{"compound": "monoclinic MnNbSe4 (manganese niobium selenide)", "space_group": "#12", "method": "r²SCAN+rVV10", "volume [Å³ per atom]": 22.2}
{"compound": "monoclinic Ba3Sr4Ag2 intermetallic", "space_group": "#12", "method": "r²SCAN", "volume [Å³ per atom]": 50.4}
{"compound": "orthorhombic Y2Ag5Al5 intermetallic", "space_group": "#47", "method": "r²SCAN", "volume [Å³ per atom]": 18.8}
{"compound": "cubic Ra2CeOsO6 (radium cerium osmium oxide)", "space_group": "#225", "method": "r²SCAN", "volume [Å³ per atom]": 15.6}
{"compound": "triclinic C9H14F5PSe", "space_group": "#2", "method": "r²SCAN+rVV10", "volume [Å³ per atom]": 9.8}
{"compound": "SrPt4Sn12", "space_group": "Im-3", "method": "r²SCAN", "volume [Å³ per atom]": 25.1}
{"compound": "hexagonal YAg2Al3 intermetallic", "space_group": "#191", "method": "r²SCAN", "volume [Å³ per atom]": 18.6}
{"compound": "orthorhombic Co3Pt13 intermetallic", "space_group": "#38", "method": "r²SCAN", "volume [Å³ per atom]": 14.8}
{"compound": "SrCa2Rh3O8", "space_group": "R3m", "method": "r²SCAN", "volume [Å³ per atom]": 13.4}
{"compound": "tetragonal Ra3OsO7 (radium osmium oxide)", "space_group": "#127", "method": "r²SCAN", "volume [Å³ per atom]": 17.0}
{"compound": "trigonal Cu2MnSbO4", "space_group": "#164", "method": "r²SCAN+U", "volume [Å³ per atom]": 13.8}
{"compound": "Co2GaAl", "space_group": "P4/mmm", "method": "r²SCAN", "volume [Å³ per atom]": 11.5}
{"compound": "Ca3Zn2Sn3", "space_group": "Cmcm", "method": "r²SCAN", "volume [Å³ per atom]": 25.5}
{"compound": "monoclinic Na2YPuO4 (sodium yttrium plutonium oxide)", "space_group": "#10", "method": "r²SCAN+U", "volume [Å³ per atom]": 14.4}
{"compound": "orthorhombic SrYNi2In4 intermetallic", "space_group": "#38", "method": "r²SCAN", "volume [Å³ per atom]": 21.8}
{"compound": "triclinic RbNpI4 (rubidium neptunium iodide)", "space_group": "#2", "method": "r²SCAN+rVV10", "volume [Å³ per atom]": 47.8}